## HfCu4Zn [F-43m], Zr substituting for Hf, 1 in 4
GGA-PBEsol results
density of states within about 0.4 eV of the Fermi energy: 0.310 states/eV per atom